Simulation summary

* BeAu2O4 (space group I4_1/amd): r2SCAN+rVV10 formation enthalpy -0.8 eV/atom
* CuAu-ordered InGaSb2: r2SCAN+rVV10 formation enthalpy -0.2 eV/atom
* YAgF4 (space group Cm): DFT (r2SCAN) formation enthalpy -3.4 eV/atom
* CdBeTe2 (space group Pca2_1): r2SCAN+rVV10 formation enthalpy -0.5 eV/atom
* Cu3OCl2 (space group Imm2): DFT (r2SCAN) formation enthalpy -0.6 eV/atom
* Ti4CuGa11 (space group I4/mmm): DFT (r2SCAN) formation enthalpy -0.4 eV/atom
* CuGaSi2O6 (space group C2/c): hybrid DFT (HSE06) formation enthalpy -2.3 eV/atom
* TiTa4N5 (space group R-3m): DFT (r2SCAN) formation enthalpy -1.4 eV/atom
* Mo3Te2O15 (space group Cc): DFT (r2SCAN) formation enthalpy -1.6 eV/atom
* CuBe2ScO4 (space group P-3m1): DFT (r2SCAN) formation enthalpy -2.6 eV/atom
* HfTaV2Re2 (space group Imm2): DFT (r2SCAN) formation enthalpy -0.4 eV/atom
* SrLu2Hf4S12 (space group P-31m): r2SCAN+rVV10 formation enthalpy -2.0 eV/atom
* Lu5MgAl5SiO18 (space group P2_1): DFT (r2SCAN) formation enthalpy -3.5 eV/atom
* Zr2SiSe (space group Cmcm): DFT (r2SCAN) formation enthalpy -1.2 eV/atom
* PdTiF8 (space group C2): r2SCAN+rVV10 formation enthalpy -2.5 eV/atom
* Bi2Se3 (space group P-3c1): vdW-DF3-opt2 formation enthalpy -0.4 eV/atom; vs experiment: Bi2Se3 (R-3m): formation enthalpy = -140.2 kJ/mol (298 K)
* Ba2Ir9Al9 (space group P4/nmm): r2SCAN+rVV10 formation enthalpy -0.9 eV/atom
* Pd2PtCu4 (space group R-3m): DFT (r2SCAN) formation enthalpy -0.1 eV/atom
* CsK2Ag2H4I4F5 (space group P-42m): DFT (r2SCAN) formation enthalpy -1.6 eV/atom
* ZnAlNS (space group Pca2_1): DFT (r2SCAN) formation enthalpy -1.1 eV/atom
* NaLaSi2Te2O12 (space group P312): r2SCAN+rVV10 formation enthalpy -2.3 eV/atom
* LiCa7Te8F48 (space group I4mm): r2SCAN0 formation enthalpy -2.8 eV/atom
* YTi17Ir18 (space group P4/mmm): DFT (r2SCAN) formation enthalpy -0.9 eV/atom
* V2WRu (space group Fm-3m): DFT (PBEsol) formation enthalpy -0.2 eV/atom
* La3Pd3O11 (space group Pn-3): DFT (r2SCAN) formation enthalpy -2.0 eV/atom
* VAs (space group I41md): r2SCAN+rVV10 formation enthalpy -0.6 eV/atom
* ScHf3O6 (space group Cmm2): DFT (r2SCAN) formation enthalpy -3.4 eV/atom
* Nb20Ir3Ga7 (space group Pm): DFT (r2SCAN) formation enthalpy -0.4 eV/atom
* IrCu (space group P6_3/mmc): DFT (r2SCAN) formation enthalpy 0.1 eV/atom
* AlB2 (space group P6/mmm): DFT (PBEsol) formation enthalpy -0.1 eV/atom; vs experiment: formation enthalpy = -16 kcal/mol (298 K)
* Th2CoSi3 (space group Fmmm): DFT (r2SCAN) formation enthalpy -0.8 eV/atom
* Ag2SnTeSe2 (space group Cmc2_1): r2SCAN+rVV10 formation enthalpy -0.2 eV/atom